Simulation summary

Formula & Symmetry & Theory & Remark & Energy of mixing from AgIrTe2 and AgCoTe2 in the R-3m structure [meV/atom] \\
\hline
Ag4Co3IrTe8 & R-3m & HSE06 & doubtful: it includes the strain energy of another functional's geometry & 5.283 \\
Ag4CoIr3Te8 & R-3m & HSE06 & doubtful: it includes the strain energy of another functional's geometry & 5.099 \\